Computed values

Crystal	System	Functional	Average anion displacement relative to the cations [Å]	Path-averaged effective charge of an anion [e]
Pca21-phase HfO2 with tin on 3.12% of its cation sites and charge-uncompensated vacancies on 3.12% of its O sites	stress-free cell, one SQS of composition Hf31SnO62, uniform +P to -P reversal, polar ↔ spacer layers	r2SCAN+rVV10	0.532	-2.00
wurtzite AlN co-doped with Ca (8.33% of cation sites) and Ta (4.17% of cation sites)	unstressed, one Al42Ca4Ta2N48 SQS, uniform polarity inversion across the flat-layer hexagonal state	r2SCAN+rVV10	1.158	-2.98
HfO2 in the polar orthorhombic Pca2_1 structure with Al replacing 6.25% and Sc replacing 6.25% of the cations, charge-balanced by vacancies on 3.12% of the O sites	0 GPa, one Hf28Al2Sc2O62 quasirandom supercell, spatially uniform +P to −P switching, cross-plane oxygen motion through Pbcm	r2SCAN+rVV10	0.811	-2.02
polar orthorhombic (Pca21) Hf0.5Zr0.5O2 with Lu on 12.5% of the cation sites and compensating vacancies on 3.12% of the O sites	stress-free, one quasi-random Hf14Zr14Lu4O62 cell, uniform polarization reversal with oxygen crossing the cation planes, through Pbcm	r2SCAN+rVV10	0.769	-2.01
wurtzite AlN alloyed with La at 25% of cation sites, with La filling contiguous (0001) planes in turn	free of stress, Al36La12N48 per cell, coherent 180° polarization switching through the hexagonal layered form	r2SCAN+rVV10	1.357	-2.63
HfO2 in the polar orthorhombic Pca2_1 structure with La replacing 3.12% and Gd replacing 3.12% of the cations, charge-balanced by vacancies on 1.56% of the O sites	0 GPa, one Hf30LaGdO63 quasirandom supercell, spatially uniform +P to −P switching, cross-plane oxygen motion through Pbcm	r2SCAN+rVV10	0.689	-2.05
Ga- and Nb-codoped o-ZrO2 (Pca2₁), Ga at 6.25% and Nb at 6.25% of the cation sublattice	stress-free cell, one SQS of composition Zr28Ga2Nb2O64, uniform +P to -P reversal, polar ↔ spacer layers	r2SCAN+rVV10	0.514	-1.97
polar orthorhombic (Pca21) ZrO2 with Mg on 3.12% of the cation sites and compensating vacancies on 1.56% of the O sites	(001) film at -1% biaxial strain, one quasi-random Zr31MgO63 cell, uniform polarization reversal through the tetragonal structure	r2SCAN+rVV10	0.555	-2.01